Simulation summary

| formula | system | theory | remark | result |
|---|---|---|---|---|
| otherwise H-terminated Si(001)-(2×1) | reaction Si2H6(g) → SiH3* + SiH3* (dissociative adsorption) at the two atoms of one dimer (bare Si and bare Si), surface supercell of 2.36 nm² | HSE06-D3(BJ)//r2SCAN+rVV10 with a CCSD(T) cluster correction | r2SCAN+rVV10 missed its lab check on barriers | activation barrier (from the adsorbed state) 0.74 eV; transition-state energy (relative to the separated reactants) 0.29 eV; reverse barrier 3.05 eV; overall barrier (largest rise from any state to a later one) 0.74 eV |
| amorphous Si3N4 with 4.3 NH2 and 4.3 NH per 100 Å² of surface | reaction N-H* + Ru(EtCp)2 → N-Ru(EtCp)* + EtCpH (Ru(EtCp)2 = bis(ethylcyclopentadienyl)ruthenium) at a full inhibitor layer of HCOOH (bound by HCOOH + NH2* → CHO2* + NH3; 4.3 per nm²), less one molecule per cell,, supercell area of 1.16 nm² | optB88-vdW//r2SCAN+rVV10 | not checked against measurements; an unconfirmed saddle; crowded by its periodic images; its edge-sharing tetrahedra may be unusually reactive; one patch of a glass that a learned potential made; the slab has a lower form | activation barrier (from the adsorbed state) 2.90 eV |
| H-terminated Si(001)-(2×1) apart from the reaction site, with one Ge atom in the nearest equivalent top-layer site not bonded to the reaction site | reaction SiHCl3(g) → SiHCl2* + Cl* (dissociative adsorption) at the two atoms of one dimer (bare Si and bare Si), surface supercell of 2.36 nm² | r2SCAN+rVV10 | this method missed its lab check on barriers | activation barrier (from the adsorbed state) 0.18 eV; transition-state energy (relative to the separated reactants) -0.18 eV; reverse barrier 2.23 eV; overall barrier (largest rise from any state to a later one) 0.18 eV |
| methylated amorphous SiO2 (a model of SiOCH), with 2.8 Si-CH3 and 1.4 OH per nm² | reaction O-H* + SiMe2(NMe2)2 → O-SiMe2(NMe2)* + HNMe2 (SiMe2(NMe2)2 = bis(dimethylamino)dimethylsilane), 1.45 nm² cell | rev-vdW-DF2//r2SCAN+rVV10 | r2SCAN+rVV10 missed its lab check on barriers; one patch of a glass that a learned potential made; the slab may have a lower form | activation barrier (from the adsorbed state) 0.56 eV; transition-state energy (relative to the separated reactants) -0.31 eV |
| pristine Ru(0001) surface | reaction MoO2Cl* → MoO2* + Cl* (further dissociation; following MoO2Cl2 → MoO2Cl* + Cl*; the grafted Mo is bonded to three Ru of the surface), surface supercell of 1.01 nm² | RPBE//r2SCAN+rVV10 | not checked against measurements; a higher saddle may lie on the way | activation barrier 0.86 eV; reverse barrier 0.18 eV |
| hydroxylated monoclinic ZrO2(-111), with 4.5 bridging OH per nm² | reaction O-H* + SiMe3(NMe2) → O-SiMe3* + HNMe2 (first ligand exchange), 1.33 nm² cell | HSE06-D3(BJ)//r2SCAN+rVV10 | r2SCAN+rVV10 missed its lab check on barriers | activation barrier (from the adsorbed state) 0.62 eV; transition-state energy (relative to the separated reactants) -0.41 eV; reverse barrier (from the adsorbed products) 1.30 eV; overall barrier (largest rise from any state to a later one, desorption included) 0.62 eV |
| hydroxylated α-Al2O3(0001), with 15.3 bridging OH per nm² | reaction O-H* + Al(OiPr)3 → O-Al(OiPr)2* + iPrOH (first ligand exchange), 1.37 nm² cell | rev-vdW-DF2//r2SCAN+rVV10 | r2SCAN+rVV10 missed its lab check on barriers | activation barrier (from the adsorbed state) 0.29 eV; transition-state energy (relative to the separated reactants) -2.47 eV |
| hydrogen-covered germanium (001)-2×1 surface with its in-plane lattice parameter changed by +1.5% | reaction H* + H* → H2(g) (recombinative desorption) with one atom from each of two neighbouring top atoms that aren't dimerised (GeH-H and GeH-H), surface supercell of 2.64 nm² | HSE06-D3(BJ)//r2SCAN+rVV10 | r2SCAN+rVV10 missed its lab check on barriers; a lower path may exist | activation barrier 2.09 eV; reverse barrier (from the adsorbed products) 2.09 eV |
| W(110) with 8.0 O per nm² on its terrace | etch step *WO + *O → WO2(g) (the W is an adatom, and takes O from the terrace), 1.13 nm² cell | rev-vdW-DF2//r2SCAN+rVV10 | not checked against measurements | activation barrier 0.32 eV; reverse barrier (from the adsorbed products) 0.21 eV; overall barrier (largest rise from any state to a later one, desorption included) 5.15 eV |
| a-HfO2 with a surface OH coverage of 6.7 per nm² | reaction O-H* + SiPh(OMe)3 → O-SiPh(OMe)2* + MeOH (SiPh(OMe)3 = trimethoxy(phenyl)silane), supercell area of 1.19 nm² | rev-vdW-DF2//r2SCAN+rVV10 | r2SCAN+rVV10 missed its lab check on barriers; includes a surface proton's move; one patch of a glass that a learned potential made; the saddle covers only part of the step | activation barrier (from the adsorbed state) 0.70 eV |
| otherwise clean (10-10)-oriented InN surface | reaction Mg(C5H5)2(g) + NH2* → NH(MgC5H5)* + C5H6(g) (exchange with a surface group; the two bonds swap partners) at a surface In atom, N-H at a neighbouring site, 1.61 nm² periodic surface cell | r2SCAN+rVV10 | not checked against measurements; a higher saddle may lie on the way; a lower path may exist; the saddle covers only a later part of the step; the surface rearranged as it relaxed | activation barrier (from the start of the path) 2.45 eV; transition-state energy (relative to the separated reactants) -0.15 eV; reverse barrier (from the adsorbed products) 1.32 eV |
| clean InAs(110) | reaction Ga(CH3)3(g) → Ga(CH3)2* + CH3* (dissociative adsorption; Ga(CH3)2 goes to the As atom and CH3 to the In atom) at two bonded surface atoms (bare In and bare As), 1.57 nm² cell | HSE06-D3(BJ)//r2SCAN+rVV10 | r2SCAN+rVV10 missed its lab check on barriers | activation barrier (from the adsorbed state) 0.43 eV; transition-state energy (relative to the separated reactants) -0.76 eV; reverse barrier 0.60 eV; overall barrier (largest rise from any state to a later one) 0.43 eV |